Calculated properties

Task: estimate the HSE06 ΔSCF on r²SCAN+rVV10 geometries result for an O atom (in a molecule with no bond to the surface; bonded to H and C; accepting an H bond from O, donating an H bond to O) of intact adsorbed MeOH on amorphous SiO₂ with 4.1 OH groups/nm² (coverage 0.69 × 10¹⁴ cm⁻²) (remark: its lab check passed, but had no case like this; one small patch, and a learned potential made the glass; the surface is metastable, as it has a lower form).
Answer: O 1s core-electron binding energy (CEBE) from the adsorbate-free substrate's vacuum level on a scale anchored to one measured line 538.76 eV and O 1s binding energy shift relative to the substrate peak 0.59 eV

Task: estimate the rev-vdW-DF2 result for TiI3 adsorbed on Al-terminated γ-TiAl(110) (remark: this method missed its lab check).
Answer: chemisorption or physisorption energy (negative if bound) -3.09 eV and formation energy relative to Ti(s), HI(g) and H₂(g) -5.49 eV

Task: estimate the PBEsol ΔSCF on r²SCAN+rVV10 geometries result for a Mo atom (in Cl4Mo; bonded to 4 Cl, and to N of the surface) of the adsorbed product of the step N-H* + MoCl5 → N-MoCl4* + HCl on β-Si3N4(0001) with 6.0 NH2 and 6.0 NH per nm² (coverage 0.67 per nm²) (remark: its lab check passed, but had no case like this; its calibration, in a metal, may not carry over; the product may have lower forms; about the mean of a spin-split line; functionals disagree widely; less sure for a transition metal in a compound).
Answer: Mo 3d5/2 core-electron binding energy (CEBE) from the adsorbate-free substrate's vacuum level on a scale anchored to one measured line 233.86 eV

Q: What does transition-state theory on optB88-vdW//r²SCAN+rVV10 give for the reaction O-H* + Ru(EtCp)2 → O-Ru(EtCp)* + EtCpH (Ru(EtCp)2 = bis(ethylcyclopentadienyl)ruthenium) on amorphous Al₂O₃ with 7.2 OH/nm² (1.11 nm² slab cell, gas phase at 10 Pa) (remark: r2SCAN+rVV10 missed its lab check on sticking probabilities; one patch of a glass that a learned potential made; the slab has a lower form)?
A: The log10 of the reverse rate constant in s⁻¹ at 250 °C is 8.7 and the base-10 logarithm of the reactive sticking coefficient, 250 °C is -12.2.

Task: estimate the HSE06-D3(BJ)//r²SCAN+rVV10 with a CCSD(T) cluster correction result for the etch step (*Si)SiH2(OH) + H2O(g) → *SiH + SiH2(OH)2(g) (H2O breaking the last Si-Si back bond) on H-terminated Si(111) (one H per surface Si atom) (A_cell = 1.15 nm²) (remark: not checked against measurements).
Answer: energy change on adsorption of the intact reactant (negative if bound) -0.33 eV, relative energy of the separated products (separated reactants = 0) -0.79 eV, energy change on forming the adsorbed products from the separated reactants -0.98 eV and energy required to desorb the volatile reaction product 0.19 eV

Task: estimate the DFT-r2SCAN result for an O atom (bonded to 1 In and 2 Ga; 3.53 Å from the defect) at an O vacancy holding one H (charge -1; as H on metal; the missing O was bonded to 2 In and 1 Ga; nearest metals In at 1.6 Å, In at 2.0 Å, In at 2.9 Å, In at 3.5 Å and Ga at 3.5 Å) in InGaZnO₄ in a low-density amorphous state at 5.24 g/cm³ (remark: such values missed their lab check; a learned potential made the glass; metals trap two of the electrons, and in HSE06 such forms are almost never as stable as charge +1; the sign means little, as η is near 1).
Answer: ¹⁷O C_Q 4.81 MHz and ηQ 0.97

Q: What does DFT-r2SCAN give for AlN (wurtzite), Gd content 8.33% of cation sites ((0001) film, +2% biaxial strain, one Al₄₄Gd₄N₄₈ SQS, lowest-barrier unconstrained switching path found, 48 f.u.) (remark: not checked against measurements)?
A: The polarization switching barrier is 64.5 meV per formula unit.

Task: estimate the HSE06 on r²SCAN geometries result for a Ga atom (bonded to 5 O; 3.42 Å from the defect) at interstitial H (charge -1; as H on metal; nearest metals Ga at 1.7 Å, Ga at 1.8 Å, Ga at 2.6 Å, Ga at 3.2 Å and Ga at 3.4 Å) in amorphous Ga2O3 (remark: such values missed their lab check; a learned potential made the glass; usually not the lowest form at this charge; the sign means little, as η is near 1).
Answer: NQCC C_Q for Ga-71 13.9 MHz

Task: estimate the optB88-vdW//r²SCAN+rVV10 result for the reaction Ge-H* + BCl3 → Ge-Cl* + BHCl2 on dimerized Ge(100)-(2×1) surface saturated with one H atom per dimer atom (in-plane cell area 1.28 nm²) (remark: r2SCAN+rVV10 missed its lab check on barriers).
Answer: activation energy from the adsorbed state 0.34 eV and ETS relative to the separated reactants -0.05 eV

Task: estimate the CCSD(T)//ωB97X-D3(BJ) result for the gas-phase dissociative electron attachment e⁻ + InMe(NH2) → InMe⁻ + NH2 (remark: not checked against measurements).
Answer: thermochemical threshold at 0 K 1.44 eV

Task: estimate the DFT-PBEsol result for a Ta-on-Hf substitution in baddeleyite-type hafnium oxide (in the q = +1 charge state).
Answer: on-site force constant of Ta along the softest direction 29.1 eV/Å², intermediate principal value of the onsite force-constant tensor Φii of the tantalum atom 29.6 eV/Å² and on-site force constant of Ta along the stiffest direction 30.9 eV/Å²

Q: What does DFT-HSE06 give for a Sb-on-S substitution in wurtzite cadmium sulfide?
A: The distance between Sb and its nearest neighbor S in the +3 charge state is 2.48 angstrom, the Δr(Sb) from the lattice site, q = +3 is 2.01 angstrom, the distance between Sb and its nearest neighbor Cd in the +1 charge state is 2.78 angstrom, the Δr(Sb) from the lattice site, q = +1 is 0.06 angstrom, the distance between Sb and its nearest neighbor Cd in the 0 charge state is 2.71 angstrom and the Δr(Sb) from the lattice site, q = 0 is 0.06 angstrom.

Task: estimate the DD-PBE0 result for H interstitial in amorphous Ga-Zn-O (Ga:Zn = 1:2) (model 3 (156 atoms/cell)) (remark: a learned potential made the glass; the activation energy is too high, to judge by measurements).
Answer: activation energy for long-range migration out of the deepest trap site, charge +1 1.67 eV

Q: What does DFT-HSE06 give for a Co-on-Zn substitution in zincite (zinc oxide) (charge 0, spin 3/2, about C3v symmetry, nucleus: O with 3 Zn at 1.97 Å and 1 Co at 1.99 Å, 1.99 Å from the atom with the most spin, mean of 4 alike)?
A: The smallest-magnitude principal value of the ¹⁷O hyperfine tensor is -9.82 MHz, the ¹⁷O principal hyperfine coupling constant (middle by magnitude) is -10.1 MHz, the ¹⁷O principal hyperfine coupling constant (largest in magnitude) is -16.7 MHz and the core-polarisation term of the isotropic ¹⁷O HFCC is 2.34 MHz.

Q: What does rev-vdW-DF2//r²SCAN+rVV10 give for AlMe3 adsorbed on GaN(0001), with NH2 on three in four of the top Ga atoms and NH3 on the rest (associative (non-dissociative) adsorption at 0.95 nm⁻²) (remark: not checked against measurements; the slab has an unscreened polarization field)?
A: The adsorption energy relative to ½ Al2Me6 is -0.47 eV.

Task: estimate the rev-vdW-DF2//r²SCAN+rVV10 result for the reaction NH3(g) → NH2* + H* (dissociative adsorption; NH2 goes to the Ga atom and H to the N atom) at two bonded surface atoms (bare Ga and bare N) on GaN (10-10) (clean, 1 In in nearest like top-layer site not bonded to reaction site) (in-plane supercell area 1.32 nm²) (remark: r2SCAN+rVV10 missed its lab check on barriers).
Answer: ETS relative to separated reactants -0.63 eV and barrier for the reverse reaction 1.77 eV